{"formula": "monoclinic BeSnAsP", "sg": "Cc, monoclinic", "case": "temperature: 900", "xc": "Boltzmann equation in r2SCAN", "average κL at 900 K (BTE, r2SCAN) [W/m·K]": 7.46, "worst-direction phonon thermal conductivity kph at 900 K (Boltzmann transport, r2SCAN) [W/m·K]": 7.05, "lattice thermal conductivity anisotropy ratio κ_max/κ_min at 900 K (BTE, r2SCAN)": 1.11, "average relative linewidth ⟨Γ/ω⟩ at 900 K from the r2SCAN phonon Boltzmann equation [%]": 1.99, "coherence fraction κC/(κP + κC) at 900 K from r2SCAN BTE calculations [%]": 1.13}